First-principles data

Formula, System, Functional, Remark, Result
"(OH + H)/Ge(100)-(2×1) (one pair per dimer, all OH on one side of the row)", "surface O atom (bonded to Ge, and to Si of the adsorbate; level with the adsorbate-free surface's top heavy atom) beside the adsorbed product of the step O-H* + SiMe3(NMe2) → O-SiMe3* + HNMe2, adsorbed at an areal density of 0.78/nm²", HSE06 ΔSCF on r2SCAN+rVV10 geometries, "its lab check passed, but had no case like this; the product may have lower forms", BE(O 1s) relative to E_vac of the surface prior to adsorption (single-line experimental calibration) 535.24 eV
amorphous SiO2 with 4.1 OH per nm², "O atom (in a molecule with no bond to the surface; bonded to C; accepting an H bond from O) of intact adsorbed EtCOOH, coverage 0.69 per nm²", r2SCAN ΔSCF on r2SCAN+rVV10 geometries, "its lab check passed, but had no case like this; one small patch, and a learned potential made the glass; the surface is metastable, as it has a lower form", BE(O 1s) relative to E_vac of the surface prior to adsorption (single-line experimental calibration) 537.71 eV; O 1s core-level shift with respect to the substrate line -0.50 eV; initial-state contribution to the O 1s core-level shift relative to the substrate peak -0.57 eV; screening component of the substrate-referenced oxygen 1s binding-energy shift 0.07 eV